Calculated properties

Si(100)-(2×1):H (one H on each dimer atom) with 5.1 H per nm² replaced by Br, removal of one surface atom as SiBr(g), periodic surface cell, 1.18 nm² in area; HSE06//r2SCAN+rVV10 (remark: not checked against measurements; an upper bound); removal energy (at the easiest site found, with any ligands taken from the surface): 5.96 eV